Computed values

| Crystal | System | Theory | Remark | Result |
|---|---|---|---|---|
| clean (0001) surface of ruthenium | reaction Hf(OtBu)4 → C16H35HfO4* + H* (by C-H scission; Hf(OtBu)4 = tetrakis(tert-butoxo)hafnium) at a full inhibitor layer of butylphosphonic acid (bound by BuPO3H2 → PC4H10O3* + ½ H2; 5.7 per nm²), less one molecule per cell,, 10 Pa gas pressure, 1.57 nm² cell | transition-state theory on optB88-vdW//r2SCAN+rVV10 | not checked against measurements; from a constrained structure, not a true saddle; the reference layer relaxed to a lower form; with estimated vibrations | Arrhenius activation energy at 250 °C, relative to the adsorbed state 3.89 eV; log k (base 10, k in s⁻¹) for the surface reaction from the adsorbed state at 250 °C -26.2; log10 of the reaction probability at 250 °C -36.5 |
| non-crystalline Al2O3 with 7.2 surface OH groups per square nanometer | reaction O-H* + MoO2Cl2 → O-MoO2Cl* + HCl at a full inhibitor layer of isopropanol (bound by iPrOH + OH* → C3H7O* + H2O; 3.6 per nm²), 10 Pa gas pressure, 1.11 nm² cell | transition-state theory on rev-vdW-DF2//r2SCAN+rVV10 | not checked against measurements; one patch of a glass that a learned potential made; the slab has a lower form; with estimated vibrations | Arrhenius activation energy at 400 °C, relative to the adsorbed state 0.58 eV; log k (base 10, k in s⁻¹) for the surface reaction from the adsorbed state at 400 °C 8.9; log10 of the reverse rate constant in s⁻¹ at 400 °C 12.0; log10 of the reaction probability at 400 °C -7.4 |
| a-Si3N4 slab terminated by NH2 (4.3 nm⁻²) and NH (4.3 nm⁻²) | reaction [C6H4N3]* + Mo(CO)6 → [C6H4N3]Mo(CO)5* + CO at a full inhibitor layer of benzotriazole (bound by benzotriazole + NH2* → C6H4N3* + NH3; 3.4 per nm²), less one molecule per cell,, 10 Pa gas pressure, 1.16 nm² cell | transition-state theory on optB88-vdW//r2SCAN+rVV10 | not checked against measurements; an unconfirmed saddle; its edge-sharing tetrahedra may be unusually reactive; one patch of a glass that a learned potential made; the slab has a lower form; with estimated vibrations | Arrhenius activation energy at 250 °C, relative to the adsorbed state 1.31 eV; log k (base 10, k in s⁻¹) for the surface reaction from the adsorbed state at 250 °C 0.2; log10 of the reverse rate constant in s⁻¹ at 250 °C 9.1; log10 of the reaction probability at 250 °C -8.8 |
| clean (110) surface of tungsten | reaction Mo(PhEt)2 → C16H19Mo* + H* (by C-H scission; Mo(PhEt)2 = bis(ethylbenzene)molybdenum) at a full inhibitor layer of aniline (bound by aniline → C6H6N* + ½ H2; 2.0 per nm²), less one molecule per cell,, 10 Pa gas pressure, 1.48 nm² cell | transition-state theory on rev-vdW-DF2//r2SCAN+rVV10 | not checked against measurements; with estimated vibrations | Arrhenius activation energy at 250 °C, relative to the adsorbed state 0.29 eV; log k (base 10, k in s⁻¹) for the surface reaction from the adsorbed state at 250 °C 10.3; log10 of the reverse rate constant in s⁻¹ at 250 °C 9.5 |
| SiOCH model surface of methylated a-SiO2 (2.8 Si-CH3/nm², 1.4 OH/nm²) | reaction O-H* + Ru(acac)3 → O-Ru(acac)2* + Hacac (Ru(acac)3 = tris(acetylacetonato)ruthenium) at a full inhibitor layer of acetic acid (bound by AcOH + OH* → C2H3O2* + H2O; 0.7 per nm²), 10 Pa gas pressure, 1.45 nm² cell | transition-state theory on HSE06-D3(BJ)//r2SCAN+rVV10 | not checked against measurements; crowded by its periodic images; one patch of a glass that a learned potential made; the slab may have a lower form; with estimated vibrations | Arrhenius activation energy at 250 °C, relative to the adsorbed state 2.50 eV; log k (base 10, k in s⁻¹) for the surface reaction from the adsorbed state at 250 °C -13.6 |
| non-crystalline HfO2 with 6.7 surface OH groups per square nanometer | reaction C6H11O* + H2O → C6H12O + OH* at a full inhibitor layer of 3-hexyne (bound by hexyne + H* → C6H11*; 2.5 per nm²), 10 Pa gas pressure, 1.19 nm² cell | transition-state theory on rev-vdW-DF2//r2SCAN+rVV10 | r2SCAN+rVV10 missed its lab check on layers' densities and losses; one patch of a glass that a learned potential made | Arrhenius activation energy at 250 °C, relative to the adsorbed state 0.72 eV; log k (base 10, k in s⁻¹) for the surface reaction from the adsorbed state at 250 °C 5.8; log10 of the reverse rate constant in s⁻¹ at 250 °C 13.0; log10 of the reaction probability at 250 °C -3.1 |
| clean (111) surface of copper | reaction C2H5S* + H2O → EtSH + OH* at a full inhibitor layer of ethanethiol (bound by EtSH → C2H5S* + ½ H2; 6.1 per nm²), 10 Pa gas pressure, 1.48 nm² cell | transition-state theory on rev-vdW-DF2//r2SCAN+rVV10 | r2SCAN+rVV10 missed its lab check on layers' densities and losses; a lower path may exist | Arrhenius activation energy at 250 °C, relative to the adsorbed state 0.88 eV; log k (base 10, k in s⁻¹) for the surface reaction from the adsorbed state at 250 °C 0.7; log10 of the reverse rate constant in s⁻¹ at 250 °C 12.8; log10 of the reaction probability at 250 °C -14.9 |
| pristine (100) surface of TiN | reaction Mo(NtBu)2(NMe2)2 → Mo(NtBu)2(NMe2)* + NMe2* (Mo(NtBu)2(NMe2)2 = bis(tert-butylimido)bis(dimethylamido)molybdenum) at a full inhibitor layer of bis(dimethylamino)dimethylsilane (bound by SiMe2(NMe2)2 → SiC4H12N* + C2H6N*; 1.1 per nm²), less one molecule per cell,, 10 Pa gas pressure, 1.78 nm² cell | transition-state theory on r2SCAN+rVV10 | not checked against measurements; an unconfirmed saddle; with estimated vibrations | Arrhenius activation energy at 250 °C, relative to the adsorbed state 1.74 eV; log10 of the prefactor of the reaction from the adsorbed state in s⁻¹ at 250 °C 13.1; log k (base 10, k in s⁻¹) for the surface reaction from the adsorbed state at 250 °C -3.7; log10 of the reverse rate constant in s⁻¹ at 250 °C -3.5; log10 of the reaction probability at 250 °C 0.0 |